Simulation summary

Calculations on the (001) surface of BaNiSi (Cmce) (11.3 Å film) with GGA-PBEsol yield a surface energy of 1.3 J/m2.
Calculations on a (11-20)-oriented surface of Au2In2Pd3Sn (#160) (thickness t = 8.8 Å) with r²SCAN (remark: doubtful: it includes the strain energy of another functional's geometry) yield a surface energy of 0.8 J/m2.